DFT results

formula, symmetry, theory, ΔEf [eV per atom]
Mg₂HgCdS₄, I4̄2m, r²SCAN, -1.1
LiCa₃GdPd₁₁O₁₆, Cm, r²SCANh, -1.5
CsNb₁₆Si₄Te₁₆, I4/m, r²SCAN+rVV10, -0.8
Na₂Pd₅AlI₂Cl₂, I4/mmm, r²SCAN+rVV10, -0.8
Mg₃₁BAsSe₃₁, R3m, HSEsol, -1.3
WSi2N4, R3m, r²SCAN+rVV10, -1.1
InTh₄Te₃, Im3̄m, r²SCAN+rVV10, -1.0
Ni4GaGeSi2, Pm, r²SCAN+rVV10, -0.4
RaLu₂Se₄, Pnma, r²SCAN, -2.2
Li₆SrCa₃P₂N₈, P2₁/c, HSEsol, -1.0
Ge₁₈AsN₂₃, Pm, HSE06, 0.0
Ca₂AlPCl₄, P3̄m1, r²SCAN, -2.1